Computed values

HISS gives the (100) facet of tetragonal Pt2ZnGa2 (space group P4/mbm) (6.9 Å film) a work function φ of 4.74 eV. r²SCAN gives the (101) facet of tetragonal MnCo5Ga4 (space group P4/mmm) (11.1 Å film) (remark: doubtful) a work function φ of 4.11 eV. HSE06 predicts that the (100) facet of CrB-type YGe (6.4 Å film) has a work function φ of 3.91 eV. PBEsol gives the (100) surface of SrPdCuGe2 (space group I-4m2) (6.5 Å film) a work function φ of 3.78 eV.